Task: estimate the band alignment (HSE06, as a correction to r2SCAN+rVV10) result for wurtzite AlP(10-10) surface (against: water).
Answer: CBM energy above the H⁺/H₂ level at pH 7 (HSE06) 0.52 eV, HSE06 driving force for water oxidation at pH 7 0.89 eV and limiting overpotential available for splitting neutral water on the most stable crystal face at the HSE06 level 0.52 eV

Task: estimate the band alignment (HSE06, as a correction to r2SCAN+rVV10) result for tetragonal HgZn3S4(110) surface (I-42m) (against: water).
Answer: CBM energy above the H⁺/H₂ level at pH 7 (HSE06) -0.13 eV, HSE06 driving force for water oxidation at pH 7 1.33 eV and limiting driving force for water splitting at pH 7 (HSE06) -0.13 eV